DFT results

At the r²SCAN level, BaVO2(AsO4) [P21/c, No. 14] (T = 600 K) shows a median free path (heat carriers) of 6.9 nm, a median speed (heat carriers) of 2.3 km/s and a median lifetime (heat carriers) of 3.1 ps.
According to r²SCAN, La2NHTe [I-4m2, No. 119] (T = 300 K) has a median free path (heat carriers) of 25 nm, a median speed (heat carriers) of 2.1 km/s and a median lifetime (heat carriers) of 12 ps.
According to r²SCAN, Ru(TeO3)2 [P21/c, No. 14] (T = 300 K) has a median free path (heat carriers) of 42 nm, a median speed (heat carriers) of 2.1 km/s and a median lifetime (heat carriers) of 17 ps.
According to r²SCAN+rVV10, WMoS4 [P-3m1, No. 164] (T = 600 K) has a median free path (heat carriers) of 140 nm, a median speed (heat carriers) of 3.1 km/s and a median lifetime (heat carriers) of 30 ps.
According to r²SCAN, TlPt2Se3 [P-3m1, No. 164] (T = 300 K) has a median free path (heat carriers) of 34 nm, a median speed (heat carriers) of 1.5 km/s and a median lifetime (heat carriers) of 22 ps.
According to r²SCAN, half-Heusler ScPtSb (T = 600 K) has a median free path (heat carriers) of 40 nm, a median speed (heat carriers) of 2.2 km/s and a median lifetime (heat carriers) of 18 ps.
At the r²SCAN+rVV10 level, Sr3CaSe4 [Cmmm, No. 65] (T = 600 K) shows a median free path (heat carriers) of 18 nm, a median speed (heat carriers) of 2.2 km/s and a median lifetime (heat carriers) of 8.1 ps.
At the r²SCAN level, sulvanite-type Cu3TaS4 (T = 600 K) shows a median free path (heat carriers) of 34 nm, a median speed (heat carriers) of 1.9 km/s and a median lifetime (heat carriers) of 10 ps.
At the r²SCAN level, Cu2Mg(PO4)2 [P1, No. 1] (T = 300 K) shows a median free path (heat carriers) of 47 nm, a median speed (heat carriers) of 3.1 km/s and a median lifetime (heat carriers) of 12 ps.
At the r²SCAN level, CoNi7Si8 [P-1, No. 2] (T = 300 K) shows a median free path (heat carriers) of 44 nm, a median speed (heat carriers) of 4.1 km/s and a median lifetime (heat carriers) of 9.9 ps.
According to r²SCAN, CrSiAsO [Pmc21] (at 600 K) has a median free path (heat carriers) of 7.1 nm, a median speed (heat carriers) of 2.9 km/s and a median lifetime (heat carriers) of 2.5 ps.
According to r²SCAN, Ca2Al2O5 [Fmmm] (at 600 K) has a median free path (heat carriers) of 7.9 nm, a median speed (heat carriers) of 4.3 km/s and a median lifetime (heat carriers) of 1.6 ps.
According to r²SCAN+rVV10, Mg3HgSe4 [P-43m, No. 215] (T = 300 K) has a median free path (heat carriers) of 16 nm, a median speed (heat carriers) of 1.8 km/s and a median lifetime (heat carriers) of 9.4 ps.
According to r²SCAN+U, CoCrO4 [Cmcm] (at 600 K) has a median free path (heat carriers) of 13 nm, a median speed (heat carriers) of 3.1 km/s and a median lifetime (heat carriers) of 3.9 ps.
At the r²SCAN+rVV10 level, Sr2CaTe3 [Immm, No. 71] (T = 600 K) shows a median free path (heat carriers) of 15 nm, a median speed (heat carriers) of 1.9 km/s and a median lifetime (heat carriers) of 7.4 ps.
At the r²SCAN+rVV10 level, BiGeTe3 [C2/m, No. 12] (T = 300 K) shows a median free path (heat carriers) of 7.6 nm, a median speed (heat carriers) of 1.3 km/s and a median lifetime (heat carriers) of 6.2 ps.
At the r²SCAN level, orthorhombic InVO4 (T = 600 K) shows a median free path (heat carriers) of 33 nm, a median speed (heat carriers) of 2.8 km/s and a median lifetime (heat carriers) of 11 ps.
At the r²SCAN level, stannite-type Cu2ZnSnS4 (T = 600 K) shows a median free path (heat carriers) of 73 nm, a median speed (heat carriers) of 2.5 km/s and a median lifetime (heat carriers) of 27 ps.
According to r²SCAN, PbO2 [C2/m] (at 600 K) has a median free path (heat carriers) of 18 nm, a median speed (heat carriers) of 2.1 km/s and a median lifetime (heat carriers) of 7.7 ps.
According to r²SCAN, GeNb2O6 [Cc] (at 300 K) has a median free path (heat carriers) of 40 nm, a median speed (heat carriers) of 3.1 km/s and a median lifetime (heat carriers) of 12 ps.
At the r²SCAN level, Ti2Pt2GaSb [I-42d, No. 122] (T = 600 K) shows a median free path (heat carriers) of 76 nm, a median speed (heat carriers) of 2.4 km/s and a median lifetime (heat carriers) of 22 ps.
According to r²SCAN, Lu7YO12 [I212121, No. 24] (T = 600 K) has a median free path (heat carriers) of 68 nm, a median speed (heat carriers) of 2.6 km/s and a median lifetime (heat carriers) of 23 ps.
According to r²SCAN+rVV10, BaSrMgAsP [Cmc21] (at 600 K) has a median free path (heat carriers) of 18 nm, a median speed (heat carriers) of 2.2 km/s and a median lifetime (heat carriers) of 7.9 ps.
At the r²SCAN+U level, NiMnO2F2 [P2/c, No. 13] (T = 300 K) shows a median free path (heat carriers) of 41 nm, a median speed (heat carriers) of 3.6 km/s and a median lifetime (heat carriers) of 9.8 ps.
At the r²SCAN+U level, NiTa2O6 [P321, No. 150] (T = 300 K) shows a median free path (heat carriers) of 89 nm, a median speed (heat carriers) of 3.0 km/s and a median lifetime (heat carriers) of 27 ps.
According to r²SCAN, SmCuO2 [R-3m] (at 300 K) has a median free path (heat carriers) of 110 nm, a median speed (heat carriers) of 2.9 km/s and a median lifetime (heat carriers) of 34 ps.
At the r²SCAN level, Li3GdSb2 [P-3m1] (at 600 K) shows a median free path (heat carriers) of 22 nm, a median speed (heat carriers) of 2.1 km/s and a median lifetime (heat carriers) of 10 ps.
According to r²SCAN+U, SrFe2O4 [P21/m] (at 600 K) has a median free path (heat carriers) of 18 nm, a median speed (heat carriers) of 3.2 km/s and a median lifetime (heat carriers) of 5.1 ps.
According to r²SCAN, GdZnPO [R-3m] (at 600 K) has a median free path (heat carriers) of 31 nm, a median speed (heat carriers) of 2.6 km/s and a median lifetime (heat carriers) of 13 ps.
According to r²SCAN, MgPd3O6 [Cmmm, No. 65] (T = 600 K) has a median free path (heat carriers) of 40 nm, a median speed (heat carriers) of 3.5 km/s and a median lifetime (heat carriers) of 8.7 ps.
At the r²SCAN level, Sr2PbZrO6 [P21/c, No. 14] (T = 300 K) shows a median free path (heat carriers) of 43 nm, a median speed (heat carriers) of 2.9 km/s and a median lifetime (heat carriers) of 11 ps.
According to r²SCAN+U, infinite-layer LaNiO2 (T = 600 K) has a median free path (heat carriers) of 2.8 nm, a median speed (heat carriers) of 3.1 km/s and a median lifetime (heat carriers) of 1.3 ps.